We ran the Bethe-Salpeter equation for an X-ray absorption spectrum (on r²SCAN's bands) on hexagonal nitrogen oxide trifluoride (NOF3) (space group P6_3mc) and found that its σ_abs at the first F K-edge XAS peak (BSE) is 4.45 Mb.

When orthorhombic oxygen difluoride (OF2) (space group Aea2) is calculated with the Bethe-Salpeter equation for an X-ray absorption spectrum (on r²SCAN's bands), the σ_abs at the first F K-edge XAS peak (BSE) is 5.36 Mb.

When NF3 (space group I23) is calculated with the Bethe-Salpeter equation for an X-ray absorption spectrum (on r²SCAN's bands), the σ_abs at the first F K-edge XAS peak (BSE) is 4.79 Mb.

When bcc SF6 (space group Im-3m) is calculated with the Bethe-Salpeter equation for an X-ray absorption spectrum (on r²SCAN's bands), the σ_abs at the first F K-edge XAS peak (BSE) is 2.91 Mb.